Simulation summary

According to ωB97X-D3(BJ), the reactant complex of the gas-phase oxygen transfer MoCl4 + N2O → MoOCl4 + N2 (triplet state) has a distance between the N and O atoms whose bond is broken in the reaction of 1.20 Å, a Mayer bond order of the reaction's scissile N–O bond of 1.47, a distance between the Mo and O atoms that become bonded in the reaction of 2.52 Å and a Mayer bond order of the new Mo–O bond made by the reaction of 0.16. According to ωB97X-D3(BJ), the transition state of the gas-phase oxygen transfer RhCl(CO) + N2O → RhOCl(CO) + N2 (along the triplet reaction coordinate) has a length of the breaking N–O bond of 1.26 Å, a MBO(N–O) for the breaking bond of 1.14, a r(Rh–O) for the bond being formed of 2.11 Å and a Rh–O Mayer bond order (forming bond) of 0.40.